K3YU2O9 [P-3m1]; r2SCAN meta-GGA; volume per atom: 16 Å^3/atom
Ag2SbAsSe4 [Imma, No. 74]; r2SCAN meta-GGA; volume per atom: 23 Å^3/atom
Ni2VTeSe2 [P21/m, No. 11]; r2SCAN+rVV10; volume per atom: 20 Å^3/atom
K4MnO4 [P-1, No. 2]; r2SCAN+U; volume per atom: 18 Å^3/atom
HfO(SO4) [C2/c, No. 15]; r2SCAN meta-GGA; volume per atom: 14 Å^3/atom
SbSe2 [C2/m, No. 12]; r2SCAN+rVV10; volume per atom: 28 Å^3/atom
MgTaTeO6 [P-31c, No. 163]; r2SCAN meta-GGA; volume per atom: 12 Å^3/atom
SrZnP14 [Pnma, No. 62]; r2SCAN meta-GGA; volume per atom: 21 Å^3/atom
CeCdTl [P63/mmc, No. 194]; r2SCAN meta-GGA; volume per atom: 27 Å^3/atom
CaYNiO4 [I4mm]; r2SCAN+U; volume per atom: 12 Å^3/atom
Ti6IrSn [Amm2]; r2SCAN meta-GGA; volume per atom: 17 Å^3/atom
Cs4PaNp3S12 [Im-3m, No. 229]; r2SCAN+rVV10; volume per atom: 29 Å^3/atom
Rb2Li3Br5 [C2/m]; r2SCAN+rVV10; volume per atom: 28 Å^3/atom
Ca2NpO5 [C2/c, No. 15]; r2SCAN meta-GGA; volume per atom: 15 Å^3/atom
Mg4ZrZn5 [P4/mmm, No. 123]; r2SCAN meta-GGA; volume per atom: 17 Å^3/atom
BaAl2GeS6 [P1]; r2SCAN meta-GGA; volume per atom: 24 Å^3/atom
Sr2Rh3PtSb4 [P-4m2]; r2SCAN meta-GGA; volume per atom: 22 Å^3/atom
CoRhZnGe [F-43m, No. 216]; r2SCAN meta-GGA; volume per atom: 13 Å^3/atom
Ti2FeIr2AuAl2 [P-4m2]; r2SCAN meta-GGA; volume per atom: 14 Å^3/atom
Ba3Mg [P4/mmm, No. 123]; r2SCAN meta-GGA; volume per atom: 55 Å^3/atom
Ac2BiH3 [C2/m, No. 12]; r2SCAN meta-GGA; volume per atom: 22 Å^3/atom
Na3La3ZrTe8 [R-3m, No. 166]; r2SCAN+rVV10; volume per atom: 35 Å^3/atom
SrMgZn2Ga [Imm2, No. 44]; r2SCAN meta-GGA; volume per atom: 22 Å^3/atom
LaAlBi2 [P6/mmm, No. 191]; r2SCAN+rVV10; volume per atom: 30 Å^3/atom
Ba2Si [P-62m, No. 189]; r2SCAN meta-GGA; volume per atom: 38 Å^3/atom
AgTeI3 [P1, No. 1]; r2SCAN+rVV10; volume per atom: 38 Å^3/atom
MnInCr2O6 [P1, No. 1]; r2SCAN+U; volume per atom: 11 Å^3/atom
Fe2TiSi [P4/mmm, No. 123]; r2SCAN meta-GGA; volume per atom: 11 Å^3/atom
Ru4Ga3B2 [P4/mmm]; r2SCAN meta-GGA; volume per atom: 12 Å^3/atom
AgCuFeF6 [C2/c]; r2SCAN+U; volume per atom: 14 Å^3/atom
Rb2K3O3 [Cm, No. 8]; r2SCAN+rVV10; volume per atom: 28 Å^3/atom
TlFe3F9 [Amm2, No. 38]; r2SCAN+U; volume per atom: 15 Å^3/atom